Computed values

HSE06 + SOC run on monoclinic SrYAuSe3 (P21/m, No. 11) finished: Seebeck coefficient S (undoped, DOS scattering, 600 K) = -546 uV/K, Seebeck coefficient S (undoped, DOS scattering, 900 K) = -402 uV/K